r²SCAN+rVV10 gives a Hf atom (in C7H12HfNS; bonded to N, 5 C and S, and to O of the surface) of the adsorbed product of the step O-Hf(C5H5)(NMe2)2* + H2S → O-Hf(C5H5)(NMe2)(SH)* + HNMe2 (earlier: HfCp(NMe2)3 binds at O-H and loses NMe2 as HNMe2) on α-cristobalite SiO2(101) with 4.9 Q³ silanols/nm² (surface concentration Γ = 0.61 nm⁻²) (remark: the product may have lower forms) a bond distance R(Hf–N) of 2.02 Å, a d_min(Hf–C) of 2.46 Å, a Hf-C bond length (max) of 2.55 Å, a bond distance R(Hf–S) of 2.47 Å, a r(Hf_ads–O_surf) of 1.95 Å and a vertical distance above the highest heavy atom of the adsorbate-free surface of 1.6 Å.